- Bi2S2Se (space group R-3m): rMGGAC directional harmonic mean hole mass ⟨1/m_h*⟩⁻¹ 0.762 m₀
- monoclinic Na3ScY2O6 (space group C2/m, monoclinic): vdW-DF2 (remark: doubtful) directional harmonic mean hole mass ⟨1/m_h*⟩⁻¹ 1.101 m₀
- monoclinic Sr3BaGe2Se8 (space group Pm, monoclinic): r2SCAN meta-GGA directional harmonic mean hole mass ⟨1/m_h*⟩⁻¹ 0.503 m₀, max. Γ phonon freq. (computed cell) 294.8 cm⁻¹
- rhombohedral ordered SnSe1.75S0.25 (space group R3m, rhombohedral): mBEEF directional harmonic mean hole mass ⟨1/m_h*⟩⁻¹ 0.790 m₀, SnS2–SnSe2 mixing energy (Fd-3m endmembers as reference) 2.454 meV per atom
- tetragonal Pt2TiZrSi2 (space group P-4m2, tetragonal): PBEsol+SOC directional harmonic mean hole mass ⟨1/m_h*⟩⁻¹ 0.595 m₀
- tetragonal TiBaN2 (space group P4/nmm, tetragonal): r2SCAN meta-GGA (remark: doubtful) directional harmonic mean hole mass ⟨1/m_h*⟩⁻¹ 0.846 m₀
- Sr4AsBiO (space group I4mm): r²SCAN+D3(BJ) (remark: doubtful) directional harmonic mean hole mass ⟨1/m_h*⟩⁻¹ 0.328 m₀
- monoclinic Ba2H2BrCl3 (space group Pm, monoclinic): N12 (remark: doubtful) directional harmonic mean hole mass ⟨1/m_h*⟩⁻¹ 1.646 m₀
- CsBa2O6I (space group R3): TASK (remark: doubtful) directional harmonic mean hole mass ⟨1/m_h*⟩⁻¹ 4.307 m₀
- monoclinic Al4B2N4AsP (space group Cm, monoclinic): TASK directional harmonic mean hole mass ⟨1/m_h*⟩⁻¹ 0.371 m₀
- tetragonal KRb2CsS2 (space group P-4m2, tetragonal): r2SCAN meta-GGA directional harmonic mean hole mass ⟨1/m_h*⟩⁻¹ 2.486 m₀, max. Γ phonon freq. (computed cell) 180.8 cm⁻¹, Rb3KS2–Cs3KS2 mixing energy (P-4m2 endmembers as reference) 2.424 meV per atom
- cubic PdScAs (space group F-43m, cubic): DFT (PBEsol) directional harmonic mean hole mass ⟨1/m_h*⟩⁻¹ 0.212 m₀, polycrystalline shear modulus in the Voigt-Reuss-Hill approximation 43.72 GPa, isotropic Young's modulus in the Voigt–Reuss–Hill (VRH) scheme 117.0 GPa, single-crystal elastic constant C11 156.8 GPa, single-crystal elastic constant C12 102.9 GPa
- Sn3SSe5 (space group R3): rVV10 (remark: doubtful: the gap is so narrow that the bands may be inverted) directional harmonic mean hole mass ⟨1/m_h*⟩⁻¹ 0.551 m₀
- monoclinic Ca2LiNaAsP (space group Pm, monoclinic), periodic 2/2 multilayer: DFT (PBEsol) (remark: doubtful) directional harmonic mean hole mass ⟨1/m_h*⟩⁻¹ 2.392 m₀
- ScIn2AlN4 (space group Cmmm): r2SCAN meta-GGA (remark: doubtful: two programs disagree under PBEsol) directional harmonic mean hole mass ⟨1/m_h*⟩⁻¹ 0.468 m₀
- monoclinic SnW2S5Te (space group Cm, monoclinic): r2SCAN meta-GGA directional harmonic mean hole mass ⟨1/m_h*⟩⁻¹ 0.531 m₀
- orthorhombic Al2STe2 (space group Imm2, orthorhombic): WC directional harmonic mean hole mass ⟨1/m_h*⟩⁻¹ 0.510 m₀
- TlSnGaF6 (space group P3): TASK (remark: doubtful) directional harmonic mean hole mass ⟨1/m_h*⟩⁻¹ 3.281 m₀
- CsPbSb (space group P63mc): AM05 directional harmonic mean hole mass ⟨1/m_h*⟩⁻¹ 0.341 m₀
- rhombohedral InTl2CsCl6 (space group R3, rhombohedral): DFT (PBEsol) directional harmonic mean hole mass ⟨1/m_h*⟩⁻¹ 2.005 m₀, polycrystalline shear modulus in the Voigt-Reuss-Hill approximation 3.51 GPa, isotropic Young's modulus in the Voigt–Reuss–Hill (VRH) scheme 9.82 GPa, single-crystal elastic constant C11 24.83 GPa, single-crystal elastic constant C12 20.07 GPa
- CaSiTeO6 (space group P-6c2): r2SCAN meta-GGA directional harmonic mean hole mass ⟨1/m_h*⟩⁻¹ 2.692 m₀
- tetragonal Zn3MnTe4 (space group P-42m, tetragonal): DFT-LDA directional harmonic mean hole mass ⟨1/m_h*⟩⁻¹ 0.303 m₀, largest single-site spin moment (m_max) 4.654 μB
- triclinic CdZn4S3Te2 (space group P1, triclinic): DFT (PBEsol) directional harmonic mean hole mass ⟨1/m_h*⟩⁻¹ 0.278 m₀, polycrystalline shear modulus in the Voigt-Reuss-Hill approximation 26.14 GPa, isotropic Young's modulus in the Voigt–Reuss–Hill (VRH) scheme 68.74 GPa, max. Γ phonon freq. (computed cell) 306.6 cm⁻¹, Zn5S3Te2–Cd5S3Te2 mixing energy (C2 endmembers as reference) 6.347 meV per atom, Hill-averaged Poisson ratio 0.315
- monoclinic Ga2Mg4AsPN8 (space group Pm, monoclinic): DFT (PBEsol) (remark: doubtful) directional harmonic mean hole mass ⟨1/m_h*⟩⁻¹ 1.620 m₀
- rhombohedral Pb2SBr2 (space group R-3m, rhombohedral): rVV10 directional harmonic mean hole mass ⟨1/m_h*⟩⁻¹ 0.437 m₀, polycrystalline shear modulus in the Voigt-Reuss-Hill approximation 12.43 GPa, isotropic Young's modulus in the Voigt–Reuss–Hill (VRH) scheme 32.18 GPa, single-crystal elastic constant C11 50.89 GPa, single-crystal elastic constant C12 17.22 GPa
- monoclinic MoMgO4 (space group P2_1/c, monoclinic): r²SCAN+D3(BJ)-ATM (remark: doubtful) directional harmonic mean hole mass ⟨1/m_h*⟩⁻¹ 3.675 m₀
- tetragonal B2NP (space group P-4m2, tetragonal): DFT-LDA directional harmonic mean hole mass ⟨1/m_h*⟩⁻¹ 0.319 m₀
- trigonal Ge2SnS2Se (space group P3m1, trigonal): HSEsol (remark: doubtful) directional harmonic mean hole mass ⟨1/m_h*⟩⁻¹ 0.207 m₀
- monoclinic Hf2Sc2O7 (space group C2/m, monoclinic): r2SCAN meta-GGA directional harmonic mean hole mass ⟨1/m_h*⟩⁻¹ 2.011 m₀
- orthorhombic LuLa3S4F4 (space group Imm2, orthorhombic): r²SCAN-L directional harmonic mean hole mass ⟨1/m_h*⟩⁻¹ 0.587 m₀, LaSF–LuSF mixing energy (P63/mmc endmembers as reference) 19.99 meV per atom
- monoclinic ZrLiNaSe3 (space group C2/m, monoclinic): r2SCAN meta-GGA directional harmonic mean hole mass ⟨1/m_h*⟩⁻¹ 0.448 m₀, max. Γ phonon freq. (computed cell) 278.2 cm⁻¹, Na2ZrSe3–Li2ZrSe3 mixing energy (C2/m endmembers as reference) 3.321 meV per atom
- cubic RuLuCsH6 (space group F-43m, cubic): HLE16 (remark: doubtful) directional harmonic mean hole mass ⟨1/m_h*⟩⁻¹ 4.761 m₀